{"formula": "Cd4SeTe3", "sg": "Pc", "xc": "r²SCAN", "computed widest DOS gap near the Fermi level E_F [eV]": 1.016, "computed energy gap between occupied and unoccupied states [eV]": 1.016}
{"formula": "BaAu2GaAl", "sg": "P4/nmm", "xc": "MACE-MPA-0 (machine-learned potential)", "K_0 [GPa]": 58}